Simulation summary

r2SCAN ΔSCF run on 2H-tungsten(IV) selenide (P6_3/mmc), substitutional Cl on the Se site (Cl_Se), 2H polytype, at the measured lattice, charge +1, atom: W with 1 Cl at 2.47 Å and 5 Se at 2.51 to 2.53 Å, 2.5 Å from the defect (remark: such values missed their lab check, which had only other elements) finished: core-level W 4f binding-energy shift (relative to the perfect crystal) = 0.64 eV, initial-state part of the W 4f shift (relative to the perfect crystal) = 0.66 eV, final-state (screening) part of the W 4f shift (relative to the perfect crystal) = -0.02 eV
HSE06 ΔSCF on r2SCAN geometries run on bixbyite In2O3 (Ia-3), W on In's site next to interstitial O, charge +3, on the In site with 6 O at 2.13 to 2.23 Å, atom: W with 7 O at 1.87 to 2.06 Å, part of the defect (remark: such values missed their lab check, which had only other elements) finished: core-level W 4f binding-energy shift (relative to W on In's site at charge +3) = 0.06 eV
HSE06 ΔSCF on HSE06+D3(BJ) geometries run on amorphous Al2O3 on single-layer WSe2, W atom (bonded to 6 Se at 2.52 to 2.53 Å; 3.2 Å into the monolayer WSe2 from the interface) in a stack (remark: atoms' shifts narrowly missed their lab check; one small model of the interface) finished: core-level W 4f binding-energy shift (relative to the mean line inside the monolayer WSe2) = 0.00 eV
HSE06 ΔSCF on r2SCAN geometries run on tungstenite (tungsten disulphide) (P6_3/mmc), N–C complex (N_S–C_S), 2H polytype, at the measured lattice, charge -1, atom: W with 1 C at 2.03 Å, 1 N at 2.04 Å and 4 S at 2.38 to 2.39 Å, 2.0 Å from the defect (remark: such values missed their lab check, which had only other elements) finished: core-level W 4f binding-energy shift (relative to the perfect crystal) = -0.61 eV
HSE06 ΔSCF on HSE06+D3(BJ) geometries run on amorphous HfO2 on single-layer WSe2, W atom (bonded to 5 Se at 2.49 to 2.53 Å and 2 W at 3.09 to 3.11 Å; 2.5 Å from the defect's centre; 3.1 Å into the monolayer WSe2 from the interface) at a Se vacancy (charge 0; 1.6 Å into the monolayer WSe2 from the interface) in a stack (remark: atoms' shifts narrowly missed their lab check; one small model of the interface) finished: core-level W 4f binding-energy shift (relative to the mean line inside the monolayer WSe2 without the defect) = 0.10 eV
LAK ΔSCF on r2SCAN geometries run on amorphous Al2O3 film with W(110) top and bottom electrodes and 6.2 × 10¹⁴ cm⁻² of extra oxygen, W atom (bonded to 13 W at 2.71 to 3.23 Å and 1 Al at 2.73 Å; bonded to the added Al; 2.2 Å into the electrode from the electrode's outer plane) at Al on W's site (in the electrode's outer plane) in a stack (remark: atoms' shifts narrowly missed their lab check; one small model of the interface; the stack has a lower, rebuilt form; includes a wider rearrangement of the stack) finished: core-level W 4f binding-energy shift (relative to the same atom without the defect) = -0.16 eV
PBEsol ΔSCF on r2SCAN geometries run on monoclinic hafnium zirconate (HfZrO4) (Pc), W–N complex (W_Hf–N_O), polar orthorhombic phase, Hf and Zr in alternate (001) planes, charge +1, on the O site with 2 Hf at 2.04 to 2.13 Å and 1 Zr at 2.17 Å, atom: W with 1 N at 1.76 Å and 6 O at 1.99 to 2.36 Å, part of the defect (remark: such values missed their lab check, which had only other elements) finished: core-level W 4f binding-energy shift (relative to W on Hf's site at charge +2) = -1.17 eV
PBEsol ΔSCF on r2SCAN geometries run on monoclinic indium gallium zinc oxide (InGaZnO4) (P2/m), W–N complex (W_In–N_O), Ga and Zn ordered in rows, charge +2, on the In site with 6 O at 2.17 to 2.23 Å and the O site with 1 Ga at 1.94 Å and 3 In at 2.21 to 2.23 Å, atom: W with 1 N at 1.80 Å and 5 O at 1.95 to 2.35 Å, part of the defect (remark: such values missed their lab check, which had only other elements; less sure, as charge may have moved towards the hole) finished: core-level W 4f binding-energy shift (relative to W on Ga's site at charge +3) = -1.13 eV
r2SCAN ΔSCF run on W(110)/m-HfO2(010)/W(110) stack with 5.6 extra O atoms per nm², W atom (bonded to 1 O at 2.04 Å and 10 W at 2.71 to 3.18 Å; bonded to the added O; 4.4 Å into the electrode from the electrode's outer plane) at interstitial O (3.5 Å into the electrode from the electrode's outer plane) in a stack (remark: atoms' shifts narrowly missed their lab check; one small model of the interface) finished: core-level W 4f binding-energy shift (relative to the same atom without the defect) = 0.19 eV